Relaxed structures from a DFT study of Mg at the Σ9 (114)[1-10] symmetric tilt grain boundary in fcc Ir

They can include metastable forms and reference structures, such as a clean host or a free molecule. Learned potentials proposed many of the starting structures, and made any amorphous part.

A periodic cell (Ir199Mg), relaxed in r2SCAN with the first 36 atoms held:
200
Lattice="10.8752 0 0 5.4376 11.5349 0 0 0 23.2829" pbc="T T T"
Ir 4.758 9.458 0.509
Ir 7.477 9.458 0.509
Ir 10.196 9.458 0.509
Ir 12.914 9.458 0.509
Ir 3.399 4.571 0.567
Ir 6.117 4.571 0.567
Ir 8.836 4.571 0.567
Ir 11.555 4.571 0.567
Ir 0.68 0.226 0.78
Ir 3.399 0.226 0.78
Ir 6.117 0.226 0.78
Ir 8.836 0.226 0.78
Ir 6.117 7.232 1.702
Ir 8.836 7.232 1.702
Ir 11.555 7.232 1.702
Ir 14.274 7.232 1.702
Ir 2.039 2.496 1.785
Ir 4.758 2.496 1.785
Ir 7.477 2.496 1.785
Ir 10.196 2.496 1.785
Ir 4.758 4.405 21.476
Ir 7.477 4.405 21.476
Ir 10.196 4.405 21.476
Ir 12.914 4.405 21.476
Ir 6.117 8.802 21.663
Ir 8.836 8.802 21.663
Ir 11.555 8.802 21.663
Ir 14.274 8.802 21.663
Ir 2.039 1.825 22.407
Ir 4.758 1.825 22.407
Ir 7.477 1.825 22.407
Ir 10.196 1.825 22.407
Ir 4.758 6.691 22.827
Ir 7.477 6.691 22.827
Ir 10.196 6.691 22.827
Ir 12.914 6.691 22.827
Ir 6.119 9.701 2.72
Ir 8.836 9.701 2.72
Ir 11.55 9.698 2.725
Ir 14.281 9.699 2.725
Ir 4.759 5.189 2.879
Ir 7.478 5.194 2.882
Ir 10.197 5.189 2.879
Ir 12.915 5.189 2.879
Ir 0.68 0.722 3.391
Ir 3.398 0.721 3.391
Ir 6.12 0.725 3.385
Ir 8.833 0.725 3.385
Ir 4.763 7.772 3.959
Ir 7.477 7.777 3.965
Ir 10.191 7.772 3.959
Ir 12.915 7.772 3.959
Ir 3.399 3.273 4.183
Ir 6.122 3.275 4.177
Ir 8.835 3.274 4.176
Ir 11.557 3.274 4.183
Ir 7.477 10.387 4.898
Ir 10.201 10.384 4.878
Ir 12.915 10.386 4.888
Ir 15.63 10.384 4.878
Ir 3.399 5.849 5.198
Ir 6.114 5.838 5.2
Ir 8.841 5.839 5.2
Ir 11.555 5.849 5.198
Ir 2.041 1.37 5.648
Ir 4.758 1.372 5.628
Ir 7.479 1.371 5.634
Ir 10.199 1.371 5.628
Ir 6.122 8.46 6.213
Ir 8.834 8.46 6.213
Ir 11.553 8.454 6.205
Ir 14.277 8.454 6.205
Ir 2.039 3.904 6.46
Ir 4.761 3.903 6.453
Ir 7.477 3.903 6.46
Ir 10.192 3.904 6.453
Ir 11.55 10.983 7.133
Ir 14.281 10.984 7.133
Ir 6.125 10.991 7.157
Ir 8.831 10.992 7.157
Ir 4.767 6.541 7.484
Ir 7.477 6.525 7.483
Ir 10.189 6.541 7.483
Ir 12.916 6.532 7.479
Ir 3.403 1.98 7.903
Ir 6.112 1.958 7.915
Ir 8.842 1.959 7.915
Ir 11.552 1.979 7.904
Ir 4.772 9.064 8.517
Ir 7.478 9.069 8.529
Ir 10.182 9.064 8.517
Ir 12.915 9.056 8.51
Ir 3.407 4.6 8.622
Ir 6.115 4.582 8.629
Ir 8.838 4.581 8.629
Ir 11.548 4.599 8.622
Ir 4.789 0.068 9.438
Ir 10.171 0.068 9.438
Ir 7.48 0.099 9.465
Mg 2.042 0.189 9.685
Ir 3.401 7.135 9.814
Ir 6.117 7.119 9.816
Ir 8.838 7.119 9.817
Ir 11.555 7.135 9.814
Ir 4.743 2.747 10.027
Ir 7.477 2.748 10.024
Ir 10.212 2.748 10.027
Ir 2.039 2.838 10.038
Ir 6.091 9.629 10.803
Ir 8.867 9.63 10.803
Ir 11.564 9.677 10.776
Ir 14.269 9.677 10.776
Ir 3.405 4.889 11.181
Ir 6.117 4.859 11.181
Ir 8.838 4.859 11.181
Ir 11.55 4.889 11.181
Ir 3.382 1.951 12.104
Ir 6.112 2.038 12.134
Ir 8.842 2.038 12.134
Ir 11.572 1.951 12.104
Ir 4.76 6.977 12.208
Ir 7.478 7.002 12.184
Ir 10.195 6.977 12.209
Ir 12.915 7.007 12.194
Ir 10.201 11.258 12.425
Ir 12.917 11.282 12.417
Ir 15.633 11.258 12.425
Ir 7.479 11.188 12.483
Ir 2.04 4.286 13.317
Ir 4.758 4.291 13.326
Ir 7.478 4.283 13.328
Ir 10.198 4.291 13.327
Ir 6.115 9.018 13.481
Ir 8.841 9.017 13.483
Ir 11.557 9.034 13.457
Ir 14.274 9.034 13.458
Ir 2.039 1.827 14.339
Ir 4.751 1.831 14.346
Ir 10.202 1.831 14.345
Ir 7.476 1.828 14.35
Ir 3.396 6.332 14.514
Ir 6.119 6.332 14.514
Ir 8.836 6.332 14.514
Ir 11.559 6.332 14.514
Ir 10.2 10.814 15.039
Ir 12.915 10.816 15.034
Ir 15.631 10.814 15.04
Ir 7.478 10.81 15.08
Ir 3.397 3.756 15.585
Ir 6.117 3.755 15.59
Ir 8.836 3.755 15.59
Ir 11.556 3.756 15.585
Ir 7.477 8.244 15.83
Ir 4.755 8.25 15.825
Ir 10.2 8.25 15.825
Ir 12.915 8.253 15.824
Ir 0.681 1.153 16.525
Ir 3.397 1.153 16.525
Ir 6.115 1.154 16.523
Ir 8.839 1.155 16.523
Ir 4.757 5.684 16.836
Ir 7.477 5.683 16.836
Ir 10.197 5.684 16.836
Ir 12.915 5.683 16.836
Ir 6.114 10.159 17.273
Ir 8.84 10.16 17.273
Ir 11.557 10.16 17.268
Ir 14.274 10.16 17.268
Ir 2.039 3.091 17.847
Ir 4.758 3.09 17.848
Ir 7.477 3.09 17.848
Ir 10.195 3.09 17.848
Ir 6.116 7.628 18.103
Ir 8.837 7.628 18.103
Ir 11.556 7.629 18.104
Ir 14.272 7.629 18.103
Ir 2.039 0.561 18.779
Ir 4.758 0.56 18.777
Ir 7.476 0.559 18.773
Ir 10.195 0.56 18.776
Ir 3.399 5.012 19.125
Ir 6.118 5.013 19.126
Ir 8.836 5.013 19.126
Ir 11.555 5.013 19.124
Ir 4.757 9.575 19.546
Ir 7.477 9.575 19.544
Ir 10.197 9.575 19.546
Ir 12.915 9.575 19.545
Ir 3.398 2.488 20.158
Ir 6.116 2.488 20.157
Ir 8.835 2.488 20.157
Ir 11.554 2.488 20.158
Ir 4.756 6.949 20.281
Ir 7.476 6.95 20.28
Ir 10.196 6.95 20.281
Ir 12.914 6.949 20.282
Ir 6.117 11.437 21.082
Ir 8.836 11.436 21.082
Ir 11.554 11.436 21.08
Ir 14.274 11.436 21.08

A periodic cell (Ir199Mg), relaxed in r2SCAN with the first 36 atoms held:
200
Lattice="10.8752 0 0 5.4376 11.5349 0 0 0 23.2829" pbc="T T T"
Ir 4.758 9.458 0.509
Ir 7.477 9.458 0.509
Ir 10.196 9.458 0.509
Ir 12.914 9.458 0.509
Ir 3.399 4.571 0.567
Ir 6.117 4.571 0.567
Ir 8.836 4.571 0.567
Ir 11.555 4.571 0.567
Ir 0.68 0.226 0.78
Ir 3.399 0.226 0.78
Ir 6.117 0.226 0.78
Ir 8.836 0.226 0.78
Ir 6.117 7.232 1.702
Ir 8.836 7.232 1.702
Ir 11.555 7.232 1.702
Ir 14.274 7.232 1.702
Ir 2.039 2.496 1.785
Ir 4.758 2.496 1.785
Ir 7.477 2.496 1.785
Ir 10.196 2.496 1.785
Ir 4.758 4.405 21.476
Ir 7.477 4.405 21.476
Ir 10.196 4.405 21.476
Ir 12.914 4.405 21.476
Ir 6.117 8.802 21.663
Ir 8.836 8.802 21.663
Ir 11.555 8.802 21.663
Ir 14.274 8.802 21.663
Ir 2.039 1.825 22.407
Ir 4.758 1.825 22.407
Ir 7.477 1.825 22.407
Ir 10.196 1.825 22.407
Ir 4.758 6.691 22.827
Ir 7.477 6.691 22.827
Ir 10.196 6.691 22.827
Ir 12.914 6.691 22.827
Ir 6.118 9.696 2.72
Ir 8.838 9.696 2.721
Ir 11.556 9.695 2.723
Ir 14.273 9.696 2.721
Ir 4.76 5.184 2.876
Ir 7.476 5.186 2.877
Ir 10.196 5.185 2.879
Ir 12.915 5.186 2.88
Ir 0.679 0.716 3.387
Ir 3.398 0.714 3.386
Ir 6.117 0.717 3.387
Ir 8.835 0.714 3.386
Ir 4.753 7.772 3.963
Ir 7.482 7.772 3.963
Ir 10.196 7.765 3.956
Ir 12.915 7.764 3.956
Ir 3.401 3.267 4.176
Ir 6.119 3.27 4.179
Ir 8.836 3.267 4.176
Ir 11.556 3.269 4.177
Ir 7.479 10.379 4.891
Ir 10.198 10.378 4.894
Ir 12.913 10.378 4.895
Ir 15.633 10.379 4.891
Ir 3.399 5.834 5.193
Ir 6.118 5.839 5.199
Ir 8.837 5.833 5.193
Ir 11.556 5.838 5.205
Ir 2.038 1.363 5.619
Ir 4.76 1.367 5.622
Ir 7.477 1.367 5.622
Ir 10.199 1.362 5.619
Ir 6.119 8.435 6.198
Ir 8.835 8.438 6.203
Ir 11.556 8.441 6.208
Ir 14.278 8.438 6.203
Ir 2.046 3.884 6.452
Ir 4.76 3.895 6.456
Ir 7.474 3.895 6.456
Ir 10.188 3.883 6.453
Ir 6.119 10.97 7.142
Ir 8.842 10.97 7.151
Ir 11.556 10.953 7.17
Ir 14.271 10.971 7.151
Ir 4.758 6.518 7.484
Ir 7.479 6.518 7.484
Ir 10.2 6.515 7.482
Ir 12.912 6.516 7.482
Ir 6.118 1.946 7.914
Ir 3.395 1.965 7.893
Ir 8.84 1.965 7.893
Ir 11.556 1.963 7.902
Ir 4.755 9.041 8.511
Ir 7.481 9.041 8.512
Ir 10.197 9.04 8.526
Ir 12.916 9.04 8.525
Ir 3.401 4.574 8.633
Ir 6.117 4.572 8.634
Ir 8.834 4.574 8.633
Ir 11.555 4.551 8.626
Ir 2.047 0.091 9.439
Ir 4.773 0.108 9.421
Ir 7.467 0.108 9.422
Ir 10.194 0.092 9.438
Ir 11.556 7.027 9.764
Ir 3.392 7.136 9.822
Ir 6.118 7.127 9.821
Ir 8.844 7.134 9.821
Ir 2.045 2.728 10.023
Ir 4.762 2.741 10.03
Ir 7.474 2.741 10.03
Ir 10.191 2.728 10.023
Ir 6.119 9.701 10.767
Ir 8.794 9.704 10.754
Ir 14.321 9.705 10.753
Mg 11.557 9.447 10.925
Ir 11.556 4.833 11.195
Ir 3.399 4.858 11.185
Ir 6.118 4.864 11.185
Ir 8.837 4.859 11.185
Ir 6.118 1.993 12.139
Ir 3.402 2.072 12.152
Ir 8.833 2.073 12.153
Ir 11.555 2.079 12.153
Ir 4.753 6.983 12.203
Ir 7.483 6.984 12.202
Ir 10.2 7.007 12.178
Ir 12.91 7.004 12.179
Ir 7.474 11.312 12.409
Ir 10.182 11.281 12.398
Ir 12.932 11.281 12.398
Ir 15.64 11.312 12.409
Ir 2.041 4.301 13.345
Ir 4.758 4.309 13.339
Ir 7.478 4.31 13.339
Ir 10.195 4.301 13.345
Ir 8.852 9.079 13.401
Ir 14.259 9.078 13.399
Ir 6.118 9.038 13.452
Ir 11.556 8.998 13.597
Ir 2.041 1.846 14.366
Ir 10.193 1.846 14.366
Ir 4.761 1.85 14.367
Ir 7.472 1.851 14.367
Ir 3.399 6.354 14.517
Ir 6.118 6.359 14.515
Ir 8.837 6.354 14.518
Ir 11.556 6.361 14.508
Ir 7.48 10.827 15.026
Ir 10.199 10.825 15.027
Ir 12.913 10.826 15.026
Ir 15.632 10.827 15.025
Ir 3.398 3.772 15.602
Ir 6.117 3.775 15.599
Ir 8.836 3.772 15.602
Ir 11.555 3.772 15.602
Ir 4.758 8.27 15.821
Ir 7.476 8.27 15.822
Ir 10.184 8.259 15.845
Ir 12.926 8.259 15.846
Ir 0.679 1.155 16.531
Ir 3.399 1.163 16.532
Ir 6.117 1.155 16.531
Ir 8.836 1.164 16.532
Ir 4.76 5.697 16.839
Ir 7.475 5.696 16.84
Ir 10.196 5.697 16.843
Ir 12.914 5.697 16.844
Ir 6.118 10.171 17.264
Ir 8.836 10.17 17.265
Ir 11.556 10.172 17.274
Ir 14.275 10.171 17.265
Ir 2.037 3.097 17.853
Ir 4.758 3.095 17.854
Ir 7.477 3.095 17.854
Ir 10.198 3.097 17.853
Ir 6.117 7.642 18.101
Ir 8.833 7.641 18.107
Ir 11.554 7.64 18.109
Ir 14.276 7.641 18.107
Ir 2.039 0.565 18.779
Ir 4.756 0.566 18.781
Ir 7.477 0.566 18.781
Ir 10.195 0.565 18.779
Ir 3.399 5.019 19.127
Ir 6.117 5.018 19.126
Ir 8.836 5.019 19.127
Ir 11.555 5.015 19.132
Ir 4.758 9.58 19.544
Ir 7.477 9.58 19.545
Ir 10.195 9.582 19.547
Ir 12.916 9.581 19.546
Ir 3.398 2.492 20.16
Ir 6.116 2.491 20.161
Ir 8.835 2.491 20.16
Ir 11.554 2.491 20.16
Ir 4.76 6.952 20.282
Ir 7.474 6.953 20.282
Ir 10.194 6.955 20.28
Ir 12.914 6.955 20.28
Ir 6.117 11.438 21.085
Ir 8.835 11.438 21.084
Ir 11.555 11.437 21.082
Ir 14.274 11.438 21.084

A periodic cell (Ir199Mg), relaxed in r2SCAN with the first 36 atoms held:
200
Lattice="10.8752 0 0 5.4376 11.5349 0 0 0 23.2829" pbc="T T T"
Ir 4.758 9.458 0.509
Ir 7.477 9.458 0.509
Ir 10.196 9.458 0.509
Ir 12.914 9.458 0.509
Ir 3.399 4.571 0.567
Ir 6.117 4.571 0.567
Ir 8.836 4.571 0.567
Ir 11.555 4.571 0.567
Ir 0.68 0.226 0.78
Ir 3.399 0.226 0.78
Ir 6.117 0.226 0.78
Ir 8.836 0.226 0.78
Ir 6.117 7.232 1.702
Ir 8.836 7.232 1.702
Ir 11.555 7.232 1.702
Ir 14.274 7.232 1.702
Ir 2.039 2.496 1.785
Ir 4.758 2.496 1.785
Ir 7.477 2.496 1.785
Ir 10.196 2.496 1.785
Ir 4.758 4.405 21.476
Ir 7.477 4.405 21.476
Ir 10.196 4.405 21.476
Ir 12.914 4.405 21.476
Ir 6.117 8.802 21.663
Ir 8.836 8.802 21.663
Ir 11.555 8.802 21.663
Ir 14.274 8.802 21.663
Ir 2.039 1.825 22.407
Ir 4.758 1.825 22.407
Ir 7.477 1.825 22.407
Ir 10.196 1.825 22.407
Ir 4.758 6.691 22.827
Ir 7.477 6.691 22.827
Ir 10.196 6.691 22.827
Ir 12.914 6.691 22.827
Ir 6.118 9.69 2.723
Ir 8.837 9.69 2.723
Ir 11.556 9.691 2.723
Ir 14.274 9.691 2.723
Ir 4.761 5.182 2.876
Ir 7.478 5.184 2.88
Ir 10.194 5.181 2.876
Ir 12.915 5.182 2.878
Ir 0.678 0.713 3.384
Ir 3.397 0.712 3.384
Ir 6.117 0.713 3.385
Ir 8.834 0.713 3.384
Ir 4.758 7.762 3.96
Ir 7.477 7.761 3.959
Ir 10.196 7.763 3.96
Ir 12.915 7.76 3.96
Ir 3.4 3.264 4.179
Ir 6.12 3.265 4.18
Ir 8.837 3.265 4.18
Ir 11.556 3.264 4.18
Ir 7.478 10.377 4.887
Ir 10.197 10.374 4.89
Ir 12.915 10.375 4.891
Ir 15.634 10.375 4.89
Ir 3.399 5.826 5.192
Ir 6.115 5.832 5.202
Ir 8.839 5.833 5.203
Ir 11.556 5.827 5.192
Ir 2.041 1.362 5.621
Ir 4.761 1.361 5.621
Ir 7.478 1.36 5.626
Ir 10.195 1.362 5.622
Ir 6.12 8.442 6.209
Ir 8.836 8.442 6.209
Ir 11.555 8.437 6.207
Ir 14.276 8.438 6.207
Ir 2.039 3.881 6.463
Ir 4.758 3.881 6.46
Ir 7.477 3.884 6.461
Ir 10.195 3.881 6.46
Ir 6.119 10.962 7.14
Ir 8.837 10.961 7.141
Ir 11.558 10.96 7.145
Ir 14.274 10.959 7.145
Ir 4.769 6.502 7.458
Ir 7.478 6.51 7.476
Ir 10.186 6.502 7.458
Ir 12.915 6.512 7.474
Ir 3.398 1.941 7.905
Ir 6.117 1.938 7.911
Ir 8.837 1.938 7.912
Ir 11.556 1.942 7.905
Ir 4.758 9.041 8.521
Ir 7.477 9.035 8.52
Ir 10.197 9.04 8.521
Ir 12.915 9.023 8.529
Ir 3.401 4.58 8.638
Ir 6.118 4.57 8.637
Ir 8.836 4.57 8.637
Ir 11.553 4.58 8.638
Ir 4.757 0.085 9.444
Ir 10.202 0.085 9.445
Ir 2.042 0.079 9.456
Ir 7.479 0.062 9.466
Ir 3.405 7.088 9.763
Ir 6.112 7.112 9.813
Ir 8.842 7.111 9.812
Ir 11.551 7.089 9.765
Ir 2.039 2.728 10.02
Ir 4.759 2.727 10.015
Ir 7.477 2.72 10.021
Ir 10.195 2.728 10.015
Ir 6.119 9.677 10.777
Ir 8.839 9.677 10.777
Ir 11.56 9.653 10.792
Ir 14.273 9.653 10.793
Ir 3.399 4.845 11.191
Ir 6.116 4.85 11.185
Ir 11.557 4.846 11.19
Ir 8.839 4.851 11.185
Ir 3.398 2.099 12.154
Ir 6.119 2.094 12.154
Ir 8.835 2.093 12.154
Ir 11.556 2.1 12.155
Ir 4.805 6.975 12.19
Ir 7.478 7.006 12.191
Ir 10.15 6.982 12.188
Mg 12.916 7.15 12.157
Ir 7.479 11.313 12.402
Ir 10.194 11.316 12.401
Ir 12.916 11.301 12.406
Ir 15.639 11.315 12.4
Ir 2.04 4.315 13.333
Ir 4.748 4.318 13.343
Ir 7.478 4.307 13.343
Ir 10.208 4.317 13.342
Ir 6.111 9.052 13.452
Ir 8.844 9.051 13.454
Ir 11.544 9.111 13.49
Ir 14.288 9.112 13.491
Ir 2.039 1.832 14.36
Ir 4.757 1.848 14.363
Ir 7.477 1.843 14.364
Ir 10.196 1.849 14.363
Ir 3.402 6.346 14.524
Ir 11.553 6.346 14.525
Ir 6.116 6.359 14.516
Ir 8.839 6.359 14.515
Ir 7.477 10.838 15.036
Ir 10.181 10.843 15.045
Ir 12.915 10.838 15.044
Ir 15.649 10.845 15.045
Ir 3.397 3.775 15.6
Ir 6.118 3.773 15.601
Ir 8.836 3.774 15.601
Ir 11.557 3.776 15.599
Ir 4.755 8.275 15.816
Ir 7.478 8.275 15.816
Ir 10.2 8.275 15.817
Ir 12.915 8.265 15.805
Ir 0.676 1.161 16.536
Ir 3.402 1.161 16.536
Ir 6.118 1.169 16.538
Ir 8.836 1.169 16.538
Ir 7.478 5.699 16.842
Ir 12.915 5.699 16.84
Ir 4.767 5.696 16.852
Ir 10.188 5.697 16.853
Ir 6.122 10.171 17.274
Ir 8.833 10.171 17.274
Ir 11.553 10.175 17.271
Ir 14.276 10.175 17.27
Ir 2.039 3.105 17.85
Ir 4.755 3.098 17.857
Ir 7.477 3.099 17.857
Ir 10.199 3.098 17.856
Ir 6.119 7.646 18.101
Ir 8.834 7.646 18.101
Ir 11.556 7.644 18.097
Ir 14.272 7.644 18.097
Ir 2.04 0.57 18.782
Ir 4.759 0.567 18.784
Ir 7.477 0.568 18.782
Ir 10.195 0.566 18.783
Ir 3.399 5.02 19.135
Ir 6.114 5.024 19.121
Ir 8.84 5.024 19.122
Ir 11.554 5.019 19.136
Ir 4.758 9.58 19.545
Ir 7.477 9.581 19.546
Ir 10.195 9.58 19.545
Ir 12.914 9.581 19.544
Ir 3.397 2.492 20.161
Ir 6.117 2.494 20.16
Ir 8.835 2.494 20.161
Ir 11.555 2.491 20.161
Ir 4.757 6.959 20.279
Ir 7.476 6.954 20.281
Ir 10.195 6.958 20.28
Ir 12.914 6.959 20.278
Ir 6.117 11.438 21.084
Ir 8.836 11.438 21.084
Ir 11.555 11.438 21.082
Ir 14.273 11.438 21.081

A periodic cell (Ir199Mg), relaxed in r2SCAN with the first 36 atoms held:
200
Lattice="10.8752 0 0 5.4376 11.5349 0 0 0 23.2829" pbc="T T T"
Ir 4.758 9.458 0.509
Ir 7.477 9.458 0.509
Ir 10.196 9.458 0.509
Ir 12.914 9.458 0.509
Ir 3.399 4.571 0.567
Ir 6.117 4.571 0.567
Ir 8.836 4.571 0.567
Ir 11.555 4.571 0.567
Ir 0.68 0.226 0.78
Ir 3.399 0.226 0.78
Ir 6.117 0.226 0.78
Ir 8.836 0.226 0.78
Ir 6.117 7.232 1.702
Ir 8.836 7.232 1.702
Ir 11.555 7.232 1.702
Ir 14.274 7.232 1.702
Ir 2.039 2.496 1.785
Ir 4.758 2.496 1.785
Ir 7.477 2.496 1.785
Ir 10.196 2.496 1.785
Ir 4.758 4.405 21.476
Ir 7.477 4.405 21.476
Ir 10.196 4.405 21.476
Ir 12.914 4.405 21.476
Ir 6.117 8.802 21.663
Ir 8.836 8.802 21.663
Ir 11.555 8.802 21.663
Ir 14.274 8.802 21.663
Ir 2.039 1.825 22.407
Ir 4.758 1.825 22.407
Ir 7.477 1.825 22.407
Ir 10.196 1.825 22.407
Ir 4.758 6.691 22.827
Ir 7.477 6.691 22.827
Ir 10.196 6.691 22.827
Ir 12.914 6.691 22.827
Ir 6.12 9.688 2.723
Ir 8.835 9.688 2.723
Ir 11.556 9.687 2.724
Ir 14.274 9.687 2.724
Ir 4.759 5.179 2.876
Ir 7.477 5.179 2.877
Ir 10.195 5.179 2.876
Ir 12.915 5.18 2.878
Ir 0.678 0.711 3.387
Ir 3.399 0.711 3.388
Ir 6.117 0.711 3.385
Ir 8.835 0.711 3.384
Ir 4.76 7.758 3.96
Ir 7.477 7.756 3.962
Ir 10.195 7.759 3.961
Ir 12.915 7.756 3.961
Ir 3.401 3.261 4.182
Ir 6.119 3.262 4.183
Ir 8.838 3.262 4.183
Ir 11.556 3.261 4.182
Ir 7.477 10.371 4.891
Ir 10.195 10.371 4.889
Ir 12.915 10.37 4.886
Ir 15.635 10.372 4.889
Ir 3.399 5.825 5.196
Ir 6.119 5.824 5.195
Ir 8.836 5.824 5.195
Ir 11.555 5.825 5.196
Ir 2.041 1.357 5.626
Ir 4.758 1.356 5.625
Ir 7.478 1.357 5.624
Ir 10.198 1.356 5.625
Ir 6.117 8.434 6.208
Ir 8.839 8.434 6.208
Ir 11.557 8.432 6.204
Ir 14.273 8.432 6.204
Ir 2.039 3.88 6.461
Ir 4.759 3.879 6.462
Ir 7.476 3.878 6.464
Ir 10.195 3.879 6.462
Ir 6.117 10.96 7.148
Ir 8.839 10.96 7.147
Ir 11.552 10.951 7.141
Ir 14.279 10.951 7.14
Ir 4.759 6.5 7.474
Ir 7.478 6.504 7.476
Ir 10.197 6.5 7.473
Ir 12.915 6.506 7.473
Ir 3.398 1.934 7.912
Ir 6.119 1.93 7.916
Ir 8.836 1.93 7.916
Ir 11.556 1.934 7.912
Ir 4.761 9.029 8.506
Ir 7.477 9.033 8.511
Ir 10.193 9.029 8.506
Ir 12.915 9.039 8.54
Ir 3.399 4.562 8.637
Ir 6.121 4.562 8.639
Ir 8.833 4.563 8.639
Ir 11.555 4.563 8.636
Ir 7.48 0.055 9.392
Ir 2.042 0.069 9.461
Ir 4.768 0.063 9.492
Ir 10.191 0.064 9.492
Ir 3.398 7.079 9.785
Ir 6.12 7.101 9.794
Ir 8.835 7.1 9.794
Ir 11.557 7.078 9.784
Ir 2.039 2.725 10.025
Ir 4.755 2.731 10.017
Ir 7.477 2.713 10.035
Ir 10.2 2.731 10.017
Ir 8.838 9.65 10.778
Ir 11.539 9.624 10.789
Ir 14.294 9.623 10.789
Ir 6.12 9.65 10.777
Ir 3.398 4.861 11.195
Ir 6.12 4.869 11.194
Ir 8.835 4.868 11.194
Ir 11.557 4.861 11.195
Ir 12.914 7.09 12.145
Ir 3.404 2.117 12.162
Ir 11.55 2.117 12.162
Ir 6.087 2.204 12.179
Ir 8.867 2.206 12.179
Ir 4.756 7.034 12.162
Ir 7.477 7.03 12.177
Ir 10.198 7.035 12.161
Ir 7.478 11.341 12.374
Ir 10.155 11.333 12.367
Ir 15.677 11.332 12.367
Mg 12.916 11.367 12.38
Ir 2.04 4.31 13.348
Ir 4.753 4.332 13.357
Ir 7.477 4.306 13.35
Ir 10.202 4.331 13.357
Ir 11.54 9.035 13.5
Ir 14.29 9.037 13.499
Ir 6.113 9.074 13.456
Ir 8.842 9.074 13.456
Ir 2.039 1.845 14.365
Ir 4.764 1.835 14.362
Ir 7.476 1.845 14.38
Ir 10.189 1.834 14.362
Ir 3.395 6.368 14.499
Ir 6.12 6.376 14.504
Ir 8.835 6.376 14.504
Ir 11.559 6.368 14.499
Ir 7.478 10.839 15.025
Ir 10.209 10.842 15.017
Ir 15.622 10.842 15.017
Ir 12.915 10.854 15.088
Ir 3.398 3.772 15.603
Ir 6.115 3.783 15.606
Ir 8.839 3.783 15.606
Ir 11.555 3.772 15.602
Ir 4.756 8.281 15.826
Ir 7.477 8.281 15.818
Ir 10.198 8.281 15.826
Ir 12.915 8.294 15.808
Ir 0.682 1.167 16.542
Ir 3.397 1.169 16.542
Ir 6.118 1.165 16.54
Ir 8.836 1.165 16.539
Ir 4.758 5.704 16.834
Ir 7.477 5.708 16.834
Ir 10.197 5.704 16.833
Ir 12.915 5.7 16.837
Ir 6.119 10.177 17.263
Ir 8.836 10.178 17.263
Ir 11.547 10.174 17.284
Ir 14.283 10.174 17.285
Ir 2.039 3.102 17.855
Ir 4.756 3.103 17.857
Ir 7.477 3.102 17.857
Ir 10.198 3.103 17.856
Ir 6.118 7.646 18.1
Ir 8.835 7.646 18.1
Ir 11.556 7.644 18.099
Ir 14.272 7.645 18.1
Ir 2.039 0.571 18.784
Ir 4.757 0.57 18.785
Ir 7.477 0.571 18.788
Ir 10.197 0.569 18.784
Ir 3.397 5.025 19.127
Ir 6.117 5.025 19.124
Ir 8.837 5.025 19.124
Ir 11.557 5.024 19.128
Ir 4.759 9.581 19.543
Ir 7.477 9.58 19.541
Ir 10.195 9.582 19.544
Ir 12.915 9.582 19.547
Ir 3.398 2.495 20.164
Ir 6.116 2.495 20.162
Ir 8.836 2.495 20.162
Ir 11.554 2.494 20.163
Ir 4.758 6.958 20.279
Ir 7.477 6.956 20.281
Ir 10.195 6.958 20.279
Ir 12.914 6.959 20.278
Ir 6.118 11.438 21.082
Ir 8.835 11.438 21.082
Ir 11.555 11.438 21.086
Ir 14.274 11.439 21.086
